Computed values

compound & space group & system & theory & result \\
\hline
Pd$_2$Ca$_6$Ge & P31m & Pt incorporated on the Pd sublattice, 1-in-6 replacement & BEEF-vdW & density of states N(E) averaged over approximately E$_F$ ± 0.4 eV 0.618 states/eV per atom \\
MoN & P6$_3$/mmc & Ge incorporated on the Mo sublattice (site 1 of 2), 1-in-16 replacement & r2SCAN+SOC & density of states N(E) averaged over approximately E$_F$ ± 0.4 eV 0.388 states/eV per atom \\
TiTaSi & P31m & - & SOGGA11 & density of states N(E) averaged over approximately E$_F$ ± 0.4 eV 0.800 states/eV per atom \\
Co$_2$IrTi$_3$ & P4/mmm & - & PBEsol & density of states N(E) averaged over approximately E$_F$ ± 0.4 eV 1.104 states/eV per atom; spin polarisation near the Fermi level 6.73 %; largest local spin magnetic moment μ$_{spin}$ 0.775 μB \\